Computed values

| Crystal | Case | Functional | Remark | Segregation energy from a substitutional site in bulk HfO2 (negative if bound) [eV] |
|---|---|---|---|---|
| Ti substituting for Hf at the (110) twin boundary in monoclinic HfO2 | substituting on the most compressed Hf site, charge 0, one solute atom per 1.15 nm² | r2SCAN meta-GGA | not checked against measurements | -0.14 |